crystal & space group & method & elastic constant C33 [GPa] & elastic constant C44 [GPa] & Drude plasma energy (mean over directions) [eV] & Drude plasma energy (in the basal plane) [eV] & Drude plasma energy (along c) [eV] & resistivity times mean free path, ρλ (mean over directions) [10⁻¹⁶ Ω m²] \\
\hline
Ta$_3$W$_2$Ru & No. 156 & DFT (PBEsol) & 431.2 & 125.0 & 5.415 & 5.521 & 5.197 & 11.24 \\